First-principles data

- In₃Al₂N₂P₃ (112̄0) in R3m, 7.6 Å film: rMS-RPBEl ionization potential 5.34 eV
- NbAu₂ in P6/mmm: DFT (LDA) density of states within about 0.2 eV of the Fermi level 0.326 states/eV per atom, mean Fermi velocity 5.942 10⁵ m/s
- VSi2 in P3212, Bi substituting for V, 1 in 9: r²SCAN+SOC (remark: doubtful: it includes the strain energy of another functional's geometry) substitution energy 7.92 eV
- Sb₆S₂Se₂Te₅ in P1̄, neutral point defect Sb_Se, 30-atom cell, from the pure elements: SevenNet-l3i5 (machine-learned potential) (remark: doubtful: it includes the strain energy of another functional's geometry) defect formation energy 0.93 eV
- wurtzite beryllium oxide in P6₃mc, point defect Si_Be, 1 in 24: LAK (remark: doubtful: it includes the strain energy of another functional's geometry) substitution energy 7.90 eV
- Ga3Al2B3P8 in P222, neutral B-on-Al antisite, 32-atom cell: DD-RSH-CAM calculated widest gap near the Fermi level 1.615 eV, calculated gap between filled and empty levels 1.615 eV
- SrHfO3 in Pnma, Y substituting for Sr, 1 in 8: rev-vdW-DF2 (remark: doubtful: it includes the strain energy of another functional's geometry) substitution energy 1.31 eV
- ScInAlN₃ in P2/m, point defect Sn_Al, 1 in 4: r²SCAN+rVV10+SOC (remark: doubtful: it includes the strain energy of another functional's geometry) substitution energy 3.74 eV
- WSTe (001) in F4̄3m, 5.1 Å film: DFT-r2SCAN surface energy 0.49 J/m²
- Ca2SnO4 in Pbam, As substituting for O (4-fold site), 1 in 16: DFT-PBEsol net spin moment of the cell 1 μB, largest spin moment on one atom 0.443 μB
- La₂Sc (101̄0) in R32, 5.3 Å film: DFT (LDA) (remark: doubtful: it includes the strain energy of another functional's geometry) surface energy 0.96 J/m²
- AlB2-type vanadium diboride: rev-vdW-DF2 density of states within about 0.4 eV of the Fermi level 0.399 states/eV per atom
- BaSrZnP₂ (100) in Cmc2₁, 6.4 Å film: PET-MAD-S 1.6 (machine-learned potential) surface energy 0.83 J/m²
- In6PSb5 in C2: DFT-PBEsol lowest optical phonon at the zone centre (negative if imaginary) 37.86 cm⁻¹
- AlGeO3 in P-31m: DFT-r2SCAN bulk modulus 147 GPa
- Cu₅Ge (100) in Cmmm, 7.3 Å film: r²SCAN-L density of states within about 0.2 eV of the Fermi level 0.323 states/eV per atom
- Fe₂Pd in Fd3̄m, neutral point defect Pd_Fe, 24-atom cell, Pd-rich: SevenNet-l3i5 (machine-learned potential) defect formation energy 0.31 eV
- Y₃Sn₇ (010) in Cmmm, 13.1 Å film: DFT-HSE06 (remark: doubtful: it includes the strain energy of another functional's geometry) surface energy 1.12 J/m²
- Ru₂CoAl₃ (101) in P4/mmm, 8.4 Å film: HISS net moment 0.34 μB per atom
- rocksalt zirconium carbide, point defect Nb_Zr, 1 in 16: DFT-r2SCAN density of states within about 0.4 eV of the Fermi level 0.149 states/eV per atom
- CuAsO₄ in C2/c: DFT-PBEsol energy of formation -0.89 eV per atom
- Ti4NbN4 in I4/m, neutral Ti-on-Nb antisite, 36-atom cell, from the pure elements: r²SCAN+SOC (remark: doubtful: it includes the strain energy of another functional's geometry) defect formation energy -0.86 eV
- Ba4MnNi3As4N2 in P1: DFT-r2SCAN (remark: doubtful) volume 21.5 Å³ per atom
- Ti₃GaC in Cmmm, neutral point defect Va_Ga, 30-atom cell, from the pure elements: DFT-HSE06 (remark: doubtful: it includes the strain energy of another functional's geometry) defect formation energy 3.76 eV